Simulation summary

Mn4 Ru1 Zr5 (space group P4/mmm, no. 123), at the lattice parameters of Nb5Mn4Ru | PBEsol+DMFT | long-time d-shell moment in the paramagnet (maximum over sites) 0.469 Bohr magnetons | maximum equal-time d-shell moment 1.905 Bohr magnetons | quasiparticle mass enhancement 1.372
ordered Mo0.5W0.5Co2Ni (space group Cmmm, no. 65), biaxial ε_∥ = -2.4%, (010) plane | hybrid DFT (HSE06) | density of states N(E) averaged over approximately E_F ± 0.2 eV 0.504 states/eV per atom | strain-induced change in total energy 16.75 meV per atom | ⟨σ_∥⟩ (tension positive) -10.29 GPa